Calculated properties

formula & space group & system & theory & E_f [eV] \\
\hline
InGa5PAs5 & Pm & neutral Ga vacancy (site 3 of 5), 24-atom cell, from the pure elements & SevenNet-0 (machine-learned potential) & 2.2 \\